Computed values

compound, method, remark, activation barrier from reactants adsorbed at infinite separation [eV]
conversion of adsorbed MoO(CH3)Cl2 and adsorbed hydrogen into adsorbed MoOCl2 and adsorbed CH4 on Mo(110), RPBE//rev-vdW-DF2, "a bond is so stretched that an adsorbate may be little more than its pieces; a lower path, on which other bonds change too, may exist; the barrier may be far too high, as the path may not begin at the reactant's lowest pose; further bonds break past the saddle", 1.70
surface reaction RuCl4(ads) + Si(CH3)3(ads) → RuCl3(ads) + SiCl(CH3)3(ads) on Ru(0001), optB88-vdW//rev-vdW-DF2, "the same calculation in rev-vdW-DF2 missed its lab check; close to its periodic image, so may depend on the cell's size; the barrier may be too low, as DFT didn't follow the whole path; only an estimate, as no saddle converged", 2.35